tetragonal Ge1 Ni1 Pd1 [#129] (+1.5% strain applied along the [110] axis) was studied in TASK, where its DOS near EF (about ±0.2 eV) equals 0.154 states/eV per atom.
Within LDA, tetragonal ordered Mg0.8Cd0.2S [#119] is found to have a harmonic mean of the directional hole effective masses of 0.725 m_e.
rhombohedral B1 Cl1 La2 [#166] was studied in r2SCAN, where its cell volume per atom equals 26.0 Å^3/atom.
Within r2SCAN, trigonal Bi1 F6 Li1 Zn1 [#143] is found to have a density of 6.321 g cm⁻³, an average nearest-neighbor distance ⟨dNN⟩ of 2.051 Å, a lattice parameter along the a axis of 5.479 Å, a c-axis length of 3.994 Å and an average distance from the Zn site to its 9 nearest neighbors of 2.433 Å.
Within r2SCAN+D3(BJ), rhombohedral La6 Mo1 O12 [#148] (remark: doubtful) is found to have a CBM effective mass of 5.52 m_e.
Within EAM (force field), ZrTa5Pt2 [P-4m2] is found to have a G_VRH of 51.13 GPa, a Hill-averaged Young's modulus of 139.7 GPa, an elastic constant C11 of 295.8 GPa, an elastic constant C12 of 113.9 GPa, an elastic constant C13 of 112.6 GPa and an elastic constant C33 of 292.7 GPa.
Within r2SCAN, hexagonal Au2 Ni3 Y1 [#191] is found to have a DOS near EF (about ±0.2 eV) of 0.871 states/eV per atom.
Within r2SCAN, hexagonal strontium zinc oxysulfide [#186] is found to have a CBM effective mass of 0.26 m_e.